Na2Ca4ZrNbSi4O17F [P21] was studied in r²SCAN, where its elastic stiffness C44 equals 66.5 GPa, its elastic stiffness C55 equals 69.8 GPa, its elastic stiffness C66 equals 47.5 GPa, its elastic stiffness C15 equals -7.1 GPa, its elastic stiffness C25 equals 2.9 GPa and its elastic stiffness C35 equals -6.0 GPa.
Within r²SCAN shifted to the HSE06 gap, monoclinic CaC2-III is found to have an energy at which direct absorption first reaches 1 per micrometre of 4.22 eV, a calculated optical absorption onset relative to Eg of 0.63 eV, an energy at which direct absorption first reaches 10 per micrometre of 4.76 eV, an absorption coefficient at 589 nm from direct transitions of 0.00 per μm and a η_max of an ideal 0.5 μm thick solar cell (direct transitions only) of 0.0 %.